formula & space group & theory & bulk modulus [GPa] \\
\hline
ordered Hg$_{0.25}$Zn$_{0.75}$Se$_{0.5}$Te$_{0.5}$ & #156 & Stillinger-Weber (force field) & 63 \\